At the DFT-r2SCAN level, Ti4ZrN4 (I4/m) (-4.5% biaxial strain in the (001) plane) shows a lowest zone-center optical phonon frequency (negative if imaginary) of 212.3 cm⁻¹.